1. NaAg2BiBrCl5 (space group P1): HSE06 hybrid DFT (remark: doubtful: it includes the strain energy of another functional's geometry) mixing energy relative to NaAg$_2$BiBr$_6$ and NaAg$_2$BiCl$_6$ in the R3 structure 1.510 meV/atom